HSE06 ΔSCF on r2SCAN+rVV10 geometries predicts that a Cl atom (bonded to Si, and to Al of the surface) of intact adsorbed SiMe3Cl on pristine (1-102) facet of α-phase Al2O3 (θ = 0.82 nm⁻²) (remark: its lab check passed, but had no case like this; at best metastable, as a reacted form is lower) has a core-level Cl 2p3/2 binding energy (from the vacuum level of the adsorbate-free surface, calibrated to one measured line) of 205.51 eV.
RPBE//rev-vdW-DF2 predicts that the surface dissociation step CH2C(O)CHC(CH2)O* + * → CH2C(O)CHC(CH)O* + H* on Al/Ru-terminated RuAl(110) has an activation barrier from the adsorbed reactant of 0.22 eV.